PBEsol on rescaled r2SCAN geometries run on Cu in Fm-3m, substitutional In-Pd pair (both on Cu sites), 108-site supercell (remark: the same calculation in r2SCAN missed its lab check on indium's pairs in Cu and Ag) finished: E_bind for the most energetically favourable geometry found (positive if bound) = 0.085 eV
DFT (r2SCAN) run on Al in Fm-3m, substitutional Ti-P pair (both on Al sites), 108-site supercell (remark: this method missed its lab check on indium's pairs in Cu and Ag) finished: E_bind for the most energetically favourable geometry found (positive if bound) = 0.179 eV